Simulation summary

zinc-blende InSb, Gd at the In position (Gd_{In}) by r2SCAN+rVV10 -> distance from the Gd atom to its nearest neighbour, Sb (charge 0) 2.96 Å, displacement of the Gd atom from the lattice site (charge 0) 0.21 Å
zinc-blende GaSb, Gd at the Ga position (Gd_{Ga}) by HSE06 -> distance from the Gd atom to its nearest neighbour, Sb (charge 0) 2.94 Å, displacement of the Gd atom from the lattice site (charge 0) 2.22 Å